DFT results

Crystal & Symmetry & Functional & Density [g/cm³] & Energy above competing phases [meV/atom] & Cohesive energy [eV/atom] & States at Fermi level [per eV per atom] \\
\hline
tetragonal La2PbHO & P4/nmm, No. 129 & r2SCAN+rVV10 & 7.45 & 26 & 5.16 & 0.25 \\